DFT results

1. wurtzite gallium nitride in P63mc, #186, Fe–Ca defect pair (Fe_Ga–Ca_Ga), charge +1, spin 5/2, about Cs symmetry, nucleus: Ga with 4 N at 1.92 to 1.97 Å, 5.29 Å from the atom with the most spin: hybrid DFT (HSE06) (remark: the ground state is unsure; the isotropic part lacks core polarization) isotropic hf interaction constant a of ⁶⁹Ga -19.0 MHz, axial hyperfine coupling constant b of ⁶⁹Ga (with A∥ = a + 2b) 0.37 MHz